First-principles data

| formula | symmetry | case | method | remark | Y 3d core-level binding energy shift relative to substitutional Y on the Hf site in charge state -1 [eV] |
|---|---|---|---|---|---|
| monoclinic hafnia | - | Y–Sn complex (Y(Hf)–Sn(Hf)), charge -1, atom: Y with 7 O at 2.17 to 2.37 Å, part of the defect | PBEsol ΔSCF on r2SCAN geometries | such values missed their lab check, which had only other elements | 0.09 |
| ordered Hf₀.₅Zr₀.₅O₂ | Pc, no. 7 | Y–Sr complex (Y(Hf)–Sr(Hf)), polar orthorhombic phase, Hf and Zr in alternate (001) planes, charge -1, atom: Y with 8 O at 2.11 to 2.61 Å, part of the defect | PBEsol ΔSCF on r2SCAN geometries | such values missed their lab check, which had only other elements | 0.07 |